Simulation summary

Formula & Symmetry & Functional & G [GPa] & Young's modulus of elasticity [GPa] & Poisson's ratio ν & Density ρ [g/cm3] & Bulk modulus [GPa] & Elastic anisotropy index Aᵁ \\
\hline
LaSiBO5 & P31 & r2SCAN & 68.3 & 178 & 0.30 & 4.64 & 145 & 0.14 \\
tetragonal BaAg$_6$Se$_4$ & I4/mmm & r2SCAN & 14.6 & 40.4 & 0.38 & 7.14 & 56.7 & 0.09 \\
tetragonal Ba$_5$Pb$_3$ & I4/mcm & r2SCAN & 13.6 & 33.5 & 0.23 & 5.99 & 20.6 & 0.36 \\
rhombohedral Ca$_3$Ni$_7$Si$_2$ & R$\bar{3}$m & r2SCAN & 51.4 & 133 & 0.29 & 5.57 & 107 & 0.33 \\
MnCoRuGe & F-43m & r2SCAN & 91.8 & 238 & 0.30 & 9.36 & 196 & 0.70 \\
Y2CuSn6 & Cmmm & r2SCAN & 38.9 & 97.5 & 0.25 & 7.12 & 65.7 & 0.25 \\
Ba3MnHf2O9 & P-3m1 & r2SCAN+U & 112 & 276 & 0.23 & 7.90 & 170 & 0.00 \\
monoclinic La$_4$Mg$_7$Si$_6$ & C2/m & r2SCAN & 46.9 & 113 & 0.20 & 3.73 & 62.7 & 0.18 \\
tetragonal Nd$_2$Cu$_2$Cd & P4/mbm & r2SCAN & 17.7 & 48.7 & 0.38 & 7.71 & 65.6 & 0.82 \\
tetragonal Y$_2$Ti$_2$O$_5$Se$_2$ & I4/mmm & r2SCAN & 53.0 & 130 & 0.22 & 4.88 & 57.5 & 3.2 \\
tetragonal Rh$_4$Zn$_3$Ge & P4/mmm & r2SCAN & 90.7 & 237 & 0.31 & 10.6 & 205 & 0.15 \\
orthorhombic ZrTi$_2$As & Cmcm & r2SCAN & 77.5 & 196 & 0.26 & 6.10 & 137 & 0.24 \\
tetragonal Ti$_2$Mn$_2$CoRhSi$_2$ & P$\bar{4}$m2 & r2SCAN & 143 & 359 & 0.25 & 7.32 & 239 & 0.01 \\
Cu$_2$Cd Laves phase & P6$_3$/mmc & r2SCAN & 33.6 & 91.9 & 0.37 & 9.28 & 118 & 0.21 \\
orthorhombic Ca$_2$MnGaS$_5$ & Cmc2$_1$ & r2SCAN & 26.6 & 68.0 & 0.28 & 3.22 & 50.1 & 0.76 \\
TaPd12Al3 & P4/mmm & r2SCAN & 69.7 & 186 & 0.34 & 10.9 & 188 & 1.2 \\